DFT results

PdAu₂(101̄1) (space group R3̄m), 6.1 Å thick layer
functional: r2SCAN+SOC
N(E) within ~0.2 eV of E_F: 0.529 states/eV per atom

CaCu₂GeS₄(100) (space group I4̄2m), 14.5 Å thick layer
functional: SG4
VBM depth below vacuum: 4.88 eV

Pt3S2Se2Te2 (space group P3m1), N substituting for S (site 2 of 2), 1 in 8
functional: optB88-vdW
N(E) within ~0.4 eV of E_F: 0.289 states/eV per atom

PdNi2Ge2Si (space group P4mm)
functional: MACE-MPA-0 (machine-learned potential)
volume per atom: 14.2 Å³ per atom

CaMgGe (space group P4/nmm)
functional: PET-OMat-S+D3(BJ) (machine-learned potential)
isotropic shear modulus μ (Hill approximation): 35.30 GPa
VRH Young's modulus: 84.62 GPa
stiffness matrix element C11: 99.23 GPa
stiffness matrix element C12: 9.99 GPa
stiffness matrix element C13: 29.90 GPa
stiffness matrix element C33: 83.32 GPa

HfGeO₄ (hafnium germanate) (space group Cmmm), (010) surface plane, 9.9 Å thick layer
functional: HSE06@PBE
VBM depth below vacuum: 8.20 eV

RhAgTe₄ (space group P2/m)
functional: PBEsol
N(E) within ~0.2 eV of E_F: 0.412 states/eV per atom
isotropic shear modulus μ (Hill approximation): 25.89 GPa
VRH Young's modulus: 65.07 GPa
ν_H: 0.257
polycrystalline longitudinal sound velocity: 3.160 km s⁻¹
transverse elastic wave velocity in the polycrystal: 1.808 km s⁻¹

BaSrCdPBi(100) (space group Cmc2₁), 6.9 Å thick layer
functional: PBEsol
specific surface energy: 0.70 J/m2

PbCdSn₂Se₂S₂ (space group C2/m)
functional: PBEsol
remark: doubtful: the cell and its end members may not have kept one structure
mixing energy relative to PbCdSn₂Se₄ and PbCdSn₂S₄ in the C2/m structure: 3.039 meV/atom

Sc₅FeZn₄(110) (space group P4/mmm), 4.6 Å thick layer
functional: r²SCAN
computed VBM–CBM gap: 0.00 eV

Pb₃Bi₂S₆ (space group P1̄), neutral sulfur vacancy defect (site 7 of 7), 44 atoms per supercell, pure elements as reference
functional: r2SCAN+rVV10+SOC
remark: doubtful: it includes the strain energy of another functional's geometry
formation energy E_f: 1.88 eV

Cs₄PtO₄ (space group I4/m)
functional: SevenNet-l3i5 (machine-learned potential)
stiffness matrix element C11: 19.16 GPa
stiffness matrix element C12: 11.55 GPa
stiffness matrix element C13: 16.94 GPa
stiffness matrix element C33: 42.54 GPa
stiffness matrix element C44: -0.90 GPa

CaPdAs₂(001) (space group Cmcm), 9.3 Å thick layer
functional: BLYP
N(E) within ~0.2 eV of E_F: 0.555 states/eV per atom

SnGe₁₂Si₃ (space group P3m1), neutral tin antisite on the germanium site (site 3 of 12), 64-atom simulation cell
functional: r²SCAN
average displacement of first-nearest-neighbor atoms away from the defect site: 0.119 Å
largest host-atom relaxation distance: 0.187 Å

lonsdaleite elemental silicon(101̄1), 13.2 Å thick hydrogen-passivated film
functional: r²SCAN
VBM depth below vacuum: 4.66 eV

Ta₅W₆Mo (space group Immm), neutral tungsten vacancy defect (next to 2 Mo and 6 Ta), 24-atom simulation cell
functional: r2SCAN+rVV10
N(E) within ~0.4 eV of E_F: 0.719 states/eV per atom

Ga₂Al₄As₅Sb (space group R3), silicon atom occupying a gallium lattice site (next to 4 As), 1/8 substitution
functional: PBEsol
computed largest eigenvalue gap in the neighborhood of the Fermi level: 0.554 eV
computed energy gap between occupied and unoccupied states: 0.000 eV

WAl₅ (space group C2/c), hafnium atom occupying a tungsten lattice site, 1/6 substitution
functional: r²SCAN
ΔE_sub: -0.26 eV

CrRhNi₂ (space group F222)
functional: r2SCAN+rVV10
remark: doubtful
N(E) within ~0.4 eV of E_F: 1.113 states/eV per atom
largest local magnetic moment (spin contribution): 2.512 Bohr magnetons

Ge₂SSe (space group Pmc2₁), atomically thin sheet, 3 layers thick
functional: LDA
remark: doubtful
CBM depth below vacuum: 4.08 eV

Sc5RuPd4 (space group P4/mmm), (110) surface, 6.9 Å film
functional: HSE03
remark: doubtful: it includes the strain energy of another functional's geometry
specific surface energy: 1.47 J/m2

La3Cr2N6 (space group I4/mmm), (101) surface, 3.7 Å film
functional: PBEsol+SOC
remark: doubtful
largest local magnetic moment (spin contribution): 1.375 Bohr magnetons

InGa₂PSb₂ (space group Cm)
functional: SCAN+rVV10
remark: doubtful: it includes the strain energy of another functional's geometry
E_f: -0.17 eV atom⁻¹

Hf₅Te₄ (space group I4/m), indium atom occupying a hafnium lattice site (13-fold site), 1/15 substitution
functional: N12
remark: doubtful: it includes the strain energy of another functional's geometry
ΔE_sub: 2.02 eV